First-principles data

We ran GFN1-xTB (tight binding) on Ga2AlP3 (space group I-4m2) and found that its cell volume per atom is 22.1 Å³/atom. We ran r2SCAN meta-GGA on MoCrLa2O8 (space group #5) (+2% [001] uniaxial strain) and found that its calculated band gap is 0.65 eV. We ran r2SCAN+D3(BJ) on TiAsPS6 (space group #146) and found that its average electron effective mass is 2.30 mₑ. We ran r2SCAN+D3(BJ) on KBa2BiO5 (space group Immm) (-1% biaxial strain in the (010) plane) and found that its ε_∞ (isotropic average) is 3.909 and its orientationally averaged refractive index in the long-wavelength limit is 1.977. We ran r2SCAN meta-GGA on LiHgBiF6 (space group P3) (+1% uniaxial strain along [0001]) and found that its cell volume per atom is 12.2 Å³/atom. We ran MS2 on RuNb2Ti (space group #216) (P = 9 GPa) and found that its cell volume per atom is 15.4 Å³/atom. When TiMgO3 (space group #161) (with the lattice vectors of MgSnO3) is calculated with DFT (PBEsol), the calculated minimum vertical band gap is 3.539 eV. Experiment gives unstrained TiMgO3 (geikielite, R-3) a band gap of 3.7 eV. We ran MACE-MPA-0 (machine-learned potential) on Tl3NaBr4 (space group #65) (+2% [010] uniaxial strain) and found that its cell volume per atom is 36.7 Å³/atom. When AuCaSrSb (space group #216) (+0.75% [100] uniaxial strain) is calculated with PET-OMAD-S (machine-learned potential), the lowest optical-branch frequency at the BZ center (negative for an imaginary mode) is 41.25 cm-1. When Co2LiNaO4 (space group #166) (periodic 2/2 multilayer) is calculated with r2SCAN meta-GGA, the formation energy per atom is -1.67 eV per atom. We ran DFT-LDA on YSi2 (space group P6/mmm) and found that its DOS within ~0.2 eV of E_F is 0.603 states/eV per atom and its ⟨v_F⟩ is 6.516 10⁵ m/s. When V2Nb3TaC3 (space group #156) is calculated with r2SCAN+rVV10+SOC, the cell volume per atom is 12.9 Å³/atom. We ran DD-r2SCANH on Ga4Se3S (space group P63mc) (-1.2% biaxial strain in the (0001) plane) and found that its calculated minimum vertical band gap is 2.668 eV. When FrNa2AsS4 (space group I-42m) is calculated with r2SCAN meta-GGA, the lowest optical-branch frequency at the BZ center (negative for an imaginary mode) is 41.85 cm-1, the ε_∞ (isotropic average) is 3.566, the orientationally averaged refractive index in the long-wavelength limit is 1.888 and the Δn (n_e − n_o) is 0.020. We ran r2SCAN meta-GGA on ZrSi2C3 (space group Pmm2) and found that its average electron effective mass is 0.37 mₑ. We ran r2SCAN meta-GGA on BeO (space group #216) ((110) plane strained biaxially by +2%) and found that its calculated band gap is 7.57 eV. In experiments on unstrained BeO (P63mc), the band gap is 10.6 eV. When SnRuLa (space group #129) is calculated with PET-OMat-S (machine-learned potential), the cell volume per atom is 25.5 Å³/atom. When Al3PtRhRu (space group #38) (under biaxial strain of +3% in the (001) plane, other dimensions fixed) is calculated with HSE12, the calculated band gap is 0.00 eV. We ran WC on AuRbSe2 (space group #127) and found that its formation energy per atom is -0.55 eV per atom. When Ga2MnBaGe (space group #123) ((100) plane strained biaxially by +1.2%) is calculated with MACE-MPA-0 (machine-learned potential), the lowest optical-branch frequency at the BZ center (negative for an imaginary mode) is 53.79 cm-1. We ran r2SCAN meta-GGA on Zn2HgMgTe4 (space group #121) (remark: without LO-TO splitting) and found that its highest Γ-point phonon frequency is 269 cm-1. When CsSbSTe (space group #160) is calculated with DFT (PBEsol), the average electron effective mass is 0.16 mₑ. We ran r2SCAN+SOC on ScCu4Cd (space group F-43m) (-1.2% biaxial strain in the (110) plane) and found that its cell volume per atom is 14.0 Å³/atom. When Al6WO12 (space group R-3) is calculated with vdW-DF-cx, the calculated minimum vertical band gap is 3.229 eV.